Calculated properties

| crystal | system | functional | remark | result |
|---|---|---|---|---|
| amorphous HfO2 with 6.7 OH per nm² | tetrakis(dimethylamido)hafnium adsorbed on a full inhibitor layer of (dimethylamino)dimethyl(3,3,3-trifluoropropyl)silane (bound by SiMe2(C2H4CF3)(NMe2) + H* → SiC5H10F3* + C2H7N; 1.7 per nm²), 1.19 nm² cell | r²SCAN+rVV10 | not checked against measurements; one patch of a glass that a learned potential made | molecular ΔE_ads (negative for binding) -0.80 eV |
| a-SiO2 (4.1 OH/nm²) | reaction O-[C10H23Si]* + HfCl4 → O-HfCl3* + [C10H23Si]Cl at a full inhibitor layer of (dimethylamino)dimethyl(octyl)silane (bound by SiMe2(nOct)(NMe2) + H* → SiC10H23* + C2H7N; 2.8 per nm²), less one molecule per cell,, in-plane cell area 1.45 nm² | HSE06-D3(BJ)//r²SCAN+rVV10 | not checked against measurements; an unconfirmed saddle; one patch of a glass that a learned potential made; the reference layer relaxed to a lower form; the slab has a lower form | transition-state energy referenced to the reactants at infinite separation 1.17 eV; activation barrier relative to the adsorbed state 2.25 eV |
| bare (110) face of tungsten | reaction Hf(NMe2)4 → Hf(NMe2)3* + NMe2* (Hf(NMe2)4 = tetrakis(dimethylamido)hafnium) at a full inhibitor layer of aniline (bound by aniline → C6H6N* + ½ H2; 2.7 per nm²), less one molecule per cell,, in-plane cell area 1.48 nm² | r²SCAN+rVV10 | not checked against measurements; from a constrained structure, not a true saddle | transition-state energy referenced to the reactants at infinite separation 0.22 eV; activation barrier relative to the adsorbed state 1.30 eV; ΔETS = ETS(with inhibitor) − ETS(without inhibitor), best site on each surface 3.80 eV |
| bare (0001) face of ruthenium | reaction CCTBA → Co2(CO)5(C6H10)* + CO* (CCTBA = dicobalt hexacarbonyl tert-butylacetylene) at a full inhibitor layer of butanethiol (bound by BuSH → C4H9S* + ½ H2; 5.7 per nm²), in-plane cell area 1.57 nm² | r²SCAN+rVV10 | not checked against measurements; a surface atom is drawn up, over an unknown barrier; from a constrained structure, not a true saddle; the inhibitors move aside, over an unknown barrier | transition-state energy referenced to the reactants at infinite separation 4.88 eV; activation barrier relative to the adsorbed state 5.55 eV; ΔETS = ETS(with inhibitor) − ETS(without inhibitor), best site on each surface 11.77 eV |
| bare Cu(111) | (cyclopentadienyl)trimethoxohafnium adsorbed on a full inhibitor layer of acetylacetone (enol) (bound by Hacac → C5H7O2* + ½ H2; 2.7 per nm²), less one molecule per cell,, 1.48 nm² cell | transition-state theory on r²SCAN+rVV10 | not checked against measurements; the inhibitors move aside, over an unknown barrier; with estimated vibrations | Arrhenius Ea for molecular desorption at 250 °C 0.90 eV; log10 of the pre-exponential factor for molecular desorption in s⁻¹ at 250 °C 20.9; log10(k_des/s⁻¹) for molecular desorption at 150 °C 10.2; log10(k_des/s⁻¹) for molecular desorption at 250 °C 12.2 |
| bare TiN(100) | reaction [C2H4S2]H* + Ru(EtCp)2 → [C2H4S2]Ru(EtCp)* + EtCpH (Ru(EtCp)2 = bis(ethylcyclopentadienyl)ruthenium) at a full inhibitor layer of 1,2-ethanedithiol (bound by ethanedithiol → C2H5S2* + ½ H2; 3.4 per nm²), 1.78 nm² cell | optB88-vdW//r²SCAN+rVV10 | not checked against measurements; other bonds change too; the reference layer relaxed to a lower form | reaction energy with the products still adsorbed, referenced to the separated reactants 0.27 eV; reaction energy including product desorption, relative to the separated reactants 0.19 eV |